First-principles data

DFT-HSE06 run on Al2AgSbSe2 (I-4m2, No. 119) finished: calculated least direct gap = 1.08 eV
r2SCAN+U+rVV10 run on Mn3Si4O12 (P-1) finished: calculated least direct gap = 1.61 eV
DFT-r2SCAN run on ZrCu3O5 (P-1, No. 2) finished: calculated least direct gap = 1.00 eV
DFT-HSE06 run on Co2O3 (C2/m, No. 12) finished: calculated least direct gap = 2.76 eV